Computed values

[r²SCAN+rVV10 with HSE06 band edges] C2/c NdNbO4 (22-1)/Fd-3m Ge (111) stack (remark: 4f levels left out): valence band offset of NdNbO4 with respect to Ge = -3.50 eV, conduction band offset of NdNbO4 with respect to Ge = 1.01 eV
[r²SCAN+rVV10 with HSE06 band edges] Fm-3m LiH (100)/Fd-3m Si (100) stack: valence band offset of LiH with respect to Si = -1.70 eV, conduction band offset of LiH with respect to Si = 1.15 eV
[r²SCAN+rVV10 with HSE06 band edges] Fm-3m NaI (100)/Fd-3m Ge (100) stack: valence band offset of NaI with respect to Ge = -2.86 eV, conduction band offset of NaI with respect to Ge = 0.935 eV
[r²SCAN+rVV10 with HSE06 band edges] I-42d CuBS2 (110)/P63/mmc WSe2 (0001) stack, coincidence cell 2: valence band offset of CuBS2 with respect to WSe2 = -0.898 eV, conduction band offset of CuBS2 with respect to WSe2 = 0.423 eV
[r²SCAN+rVV10 with HSE06 band edges] R-3m RbHoO2 (0001)/Pn-3m Cu2O (111) stack (remark: 4f levels left out): valence band offset of RbHoO2 with respect to Cu2O = 0.738 eV, conduction band offset of RbHoO2 with respect to Cu2O = 3.85 eV
[r²SCAN+rVV10 with HSE06 band edges] R-3c LaAlO3(10-14) on Fd-3m La2Hf2O7(110): valence band offset of LaAlO3 with respect to La2Hf2O7 = -0.147 eV, conduction band offset of LaAlO3 with respect to La2Hf2O7 = -0.808 eV
[r²SCAN+rVV10 with HSE06 band edges] Pnma SrZrO3 (001)/F-43m ScNiSb (110) stack: valence band offset of SrZrO3 with respect to ScNiSb = -4.03 eV, conduction band offset of SrZrO3 with respect to ScNiSb = 0.917 eV
[r²SCAN+rVV10 with HSE06 band edges] P63mc MgTe (10-10)/P42/mnm SnO2 (101) stack, coincidence cell 2: valence band offset of MgTe with respect to SnO2 = 2.22 eV, conduction band offset of MgTe with respect to SnO2 = 2.48 eV